With DFT (LDA), we obtain for PbBe2Ge2 in P4/nmm (+4.5% uniaxial strain along [100]) an energy relative to the unstrained cell of 5.166 meV/atom and a uniaxial stress, positive in tension of 2.356 GPa. With EAM (force field), we obtain for CoAg in No. 187 (uniaxial strain ε = -3.6% along [11-20]) an energy relative to the unstrained cell of 9.492 meV/atom and a uniaxial stress, positive in tension of -6.198 GPa. With PBEsol+D3(BJ), we obtain for H2ZnSO5 in No. 2 (-3.6% (100) biaxial strain) an energy relative to the unstrained cell of 12.55 meV/atom and a mean in-plane stress, positive in tension of -5.941 GPa. Calculations on alpha-Sr2VO4 in No. 139 (+1.5% biaxial (110) strain at constant perpendicular cell length) with PET-OMat-S (machine-learned potential) yield an energy relative to the unstrained cell of 5.384 meV/atom and a mean in-plane stress, positive in tension of 3.926 GPa. With DFT (LDA), we obtain for CoNiSi4 in C2/m (+3% biaxial strain in the (001) plane) an energy relative to the unstrained cell of 18.73 meV/atom and a mean in-plane stress, positive in tension of 7.945 GPa. Calculations on Fe2Pt3Ni3 in No. 65 (uniaxial strain ε = +1.5% along [010]) with EAM (force field) yield an energy relative to the unstrained cell of 0.739 meV/atom and a uniaxial stress, positive in tension of 1.337 GPa. With PET-OMat-S (machine-learned potential), we obtain for Ga3AlN4 in Pm (+1% biaxial strain in the (001) plane) an energy relative to the unstrained cell of 2.625 meV/atom and a mean in-plane stress, positive in tension of 3.668 GPa. With MACE-MPA-0 (machine-learned potential), we obtain for CsSi in No. 142 (+2.25% biaxial (100) strain at constant perpendicular cell length) an energy relative to the unstrained cell of 3.939 meV/atom and a mean in-plane stress, positive in tension of 0.689 GPa. With SevenNet-l3i5+D3(BJ) (machine-learned potential), we obtain for orthorhombic La2Ti2O7 in No. 36 (-1% (010) biaxial strain) an energy relative to the unstrained cell of 2.721 meV/atom and a mean in-plane stress, positive in tension of -3.530 GPa. With PET-MAD-S 1.6+D3(BJ) (machine-learned potential), we obtain for wurtzite InN in P63mc (-0.75% biaxial strain in the (10-10) plane) an energy relative to the unstrained cell of 1.066 meV/atom and a mean in-plane stress, positive in tension of -1.562 GPa. With DFT (LDA), we obtain for Sn2GeSi in No. 6 (uniaxial strain ε = -2% along [001]) an energy relative to the unstrained cell of 3.646 meV/atom and a uniaxial stress, positive in tension of -2.145 GPa. Calculations on NaLiTaNbO6 in R3 (-1.6% biaxial strain in the (0001) plane) with PET-OMAD-S+D3(BJ) (machine-learned potential) yield an energy relative to the unstrained cell of 4.080 meV/atom and a mean in-plane stress, positive in tension of -3.849 GPa. Calculations on rock-salt InSb (uniaxial strain ε = +1% along [111]) with DFT-r2SCAN yield an energy relative to the unstrained cell of 0.061 meV/atom and a uniaxial stress, positive in tension of 0.166 GPa. Calculations on HfTi3Si3Ge in No. 6 (+3.6% (010) biaxial strain) with PET-OMAD-S (machine-learned potential) yield an energy relative to the unstrained cell of 27.22 meV/atom and a mean in-plane stress, positive in tension of 7.387 GPa. Calculations on vacancy-ordered double perovskite Cs2SnI6 (+0.5% (110) biaxial strain) with r²SCAN+D3(BJ)-ATM yield an energy relative to the unstrained cell of 0.170 meV/atom and a mean in-plane stress, positive in tension of 0.125 GPa. Calculations on Al4PAs2Sb in No. 25 (uniaxial strain ε = -1% along [001]) with MACE-MPA-0 (machine-learned potential) yield an energy relative to the unstrained cell of 0.449 meV/atom and a uniaxial stress, positive in tension of -0.589 GPa. Calculations on Sn2S3Se in No. 46 (+1% (001) biaxial strain) with DFT-PBE yield an energy relative to the unstrained cell of 0.999 meV/atom and a mean in-plane stress, positive in tension of 0.782 GPa. Calculations on MnP-type PtSi (+3% biaxial (001) strain at constant perpendicular cell length) with PET-OMAD-S (machine-learned potential) yield an energy relative to the unstrained cell of 31.21 meV/atom and a mean in-plane stress, positive in tension of 10.30 GPa. Calculations on 4H-SiC in No. 186 (uniaxial strain ε = -1% along [11-20]) with DFT-PBEsol yield an energy relative to the unstrained cell of 1.750 meV/atom and a uniaxial stress, positive in tension of -4.761 GPa. With DFT-PBEsol, we obtain for CuAu-I ordered InGaAs2 in P-4m2 (+1.6% biaxial strain in the (001) plane) an energy relative to the unstrained cell of 3.406 meV/atom and a mean in-plane stress, positive in tension of 1.349 GPa. Calculations on TaNbO5 in No. 10 (+3.38% [010]/[100] shear strain) with DFT-PBEsol yield an energy relative to the unstrained cell of 1.564 meV/atom and a shear stress of 1.959 GPa. Calculations on Ca2FeMoO6 double perovskite (+3% (010) biaxial strain) with DFT-PBEsol (remark: doubtful) yield an energy relative to the unstrained cell of 15.97 meV/atom and a mean in-plane stress, positive in tension of 7.894 GPa. With rev-vdW-DF2, we obtain for a 2D slab of Ge2SSe (under an in-plane biaxial strain of +1%) an energy relative to the unstrained cell of 1.361 meV/atom and a mean in-plane stress, positive in tension of 0.551 N/m. With optB88-vdW, we obtain for HfSnS2Se2 in No. 156 (+2% (0001) biaxial strain) an energy relative to the unstrained cell of 7.943 meV/atom and a mean in-plane stress, positive in tension of 2.508 GPa. With LAK, we obtain for TiSiC2 in No. 186 (+3% strain along [0001], no Poisson relaxation) an energy relative to the unstrained cell of 12.13 meV/atom and a uniaxial stress, positive in tension of 10.50 GPa. Calculations on Pb5SeTe4 in No. 166 (uniaxial strain ε = -4.5% along [11-20]) with DFT-PBEsol yield an energy relative to the unstrained cell of 10.64 meV/atom and a uniaxial stress, positive in tension of -2.315 GPa. With PET-MAD-S 1.6 (machine-learned potential), we obtain for Li2Ca4ZnCd in No. 166 (+1.5% (0001) biaxial strain) an energy relative to the unstrained cell of 2.275 meV/atom and a mean in-plane stress, positive in tension of 0.859 GPa. With PET-OMat-S (machine-learned potential), we obtain for γ′-Fe4C in Pm-3m (+1.6% uniaxial strain along [110]) an energy relative to the unstrained cell of 0.838 meV/atom and a uniaxial stress, positive in tension of 1.543 GPa. With EAM (force field), we obtain for CoPdNi in No. 156 (-3% biaxial (11-20) strain at constant perpendicular cell length) an energy relative to the unstrained cell of 28.68 meV/atom and a mean in-plane stress, positive in tension of -13.46 GPa. Calculations on cubic SrTiO3 in Pm-3m (+1% biaxial strain in the (111) plane) with DFT-PBE yield an energy relative to the unstrained cell of 2.435 meV/atom and a mean in-plane stress, positive in tension of 3.417 GPa. With DFT (LDA), we obtain for rhombohedral Bi in R-3m (+1.5% shear strain between [1-100] and [0001]) an energy relative to the unstrained cell of 0.382 meV/atom and a shear stress of 0.289 GPa. Calculations on NiCu2Al in No. 10 (-1% (001) biaxial strain) with PET-OMat-S (machine-learned potential) yield an energy relative to the unstrained cell of 2.340 meV/atom and a mean in-plane stress, positive in tension of -3.197 GPa.